DFT results

(110) tetragonal Rh4Sc4Y5 surface [No. 87], 8.3 Å film | DFT (r2SCAN) | surface energy 1.20 J/m2
TaMoCo5Pt [P1] | DFT-PBEsol | volume 12.0 Å³/atom
hexagonal Hf5Si3 [No. 193], Co_Si, 1 in 12 | mBEEF (remark: doubtful: it includes the strain energy of another functional's geometry) | substitution energy 1.89 eV
monoclinic CrNbTe5 [No. 11] | DFT (r2SCAN) | formation energy -0.42 eV/atom